Calculated properties

With PBEsol on r2SCAN geometries, we obtain for cobalt impurity atoms dissolved in Al$_2$Cu in I4/mcm (chemical-potential range limited by precipitation of the pure elements or by vacancies forming spontaneously, without other compounds as competing phases) (remark: the same calculation in r2SCAN missed its lab check; this route is in doubt) an equilibrium activation energy for diffusion by the Al vacancy mechanism, relative to its most stable site (Cu-rich limit) of 3.20 eV and an activation energy for Al-vacancy-mediated diffusion at equilibrium under Al-rich conditions, referenced to the most stable site of 4.24 eV.
With PBEsol on r2SCAN geometries, we obtain for indium impurity atoms dissolved in ScAl$_3$ in Pm$\bar{3}$m (chemical-potential range limited by precipitation of the pure elements or by vacancies forming spontaneously, without other compounds as competing phases) (remark: the same calculation in r2SCAN missed its lab check) an activation energy for Al-vacancy-mediated diffusion at equilibrium under Al-rich conditions, referenced to the most stable site of 2.46 eV and an equilibrium activation energy for diffusion by the Al vacancy mechanism, relative to its most stable site (Sc-rich limit) of 1.83 eV.
Calculations on tin impurity atoms dissolved in Al$_3$Ti in I4/mmm (chemical-potential range limited by precipitation of the pure elements or by vacancies forming spontaneously, without other compounds as competing phases) with PBEsol on r2SCAN geometries (remark: the same calculation in r2SCAN missed its lab check; this route is in doubt) yield an equilibrium activation energy for diffusion by the Al vacancy mechanism, relative to its most stable site (Ti-rich limit) of 2.57 eV and an activation energy for Al-vacancy-mediated diffusion at equilibrium under Al-rich conditions, referenced to the most stable site of 3.11 eV.